Simulation summary

| crystal | case | theory | remark | stable charge state q at EF = EV (GaN) [e] | lowest-energy charge state with the Fermi level at the GaN CBM [e] |
|---|---|---|---|---|---|
| interstitial H near the interface of Si₃N₄ with GaN of either polarity | 5.4 Å into the GaN from interface 2, the N face, (000-1), of GaN against Si3N4, bonded to 1 Ga + 1 N at charge +1, bonded to 3 Ga at charge -1 | HISS | one site in one model; shallow levels aren't counted | 1 | -1 |